Computed values

With TASK, we obtain for a near-interface V_Ga for SiO2 on polar-face GaN (5.9 Å inside GaN from its Ga-polar (0001) interface with SiO2 (interface 1), bonded to 4 N) (remark: one site in one model; one charge is only metastable; the defect moves or rebonds away from this site; not converged with the cell's size; an unsure charge correction; the same calculation in HSE06 missed its lab check) a +4/+3 trap level above the GaN valence band edge of -0.35 eV.

Calculations on a near-interface O vacancy complexed with 2 H atoms at Al2O3/GaN(0001) (a-Al2O3/GaN(0001) Ga-face, interface 1, 4.8 Å into the a-Al2O3) with DFT-HSE06 (remark: one site in one model; one charge is only metastable; the passivant doesn't stay bonded at the defect; this method missed its lab check) yield a +3/+2 trap level above the GaN valence band edge of -0.73 eV.

With TASK, we obtain for V_Ga near the interface of pseudomorphic Al0.25Ga0.75N on GaN(0001) (4.2 Å into the GaN from interface 2 (N-face (000-1) GaN against Al0.25Ga0.75N), site bonded to 4 N) (remark: one site in one model; the defect moves or rebonds away from this site; includes a wider rearrangement of the stack; the same calculation in HSE06 missed its lab check) a +3/0 trap level above the GaN valence band edge of 0.12 eV.

Calculations on an N vacancy with added O near the interface of Si3N4 on the polar faces of GaN (a-Si3N4/GaN(0001) Ga-face, interface 1, 1.5 Å into the a-Si3N4) with TASK (remark: one site in one model; a metastable level in HSE06; the same calculation in HSE06 missed its lab check) yield a 0/-1 trap level above the GaN valence band edge of 1.69 eV.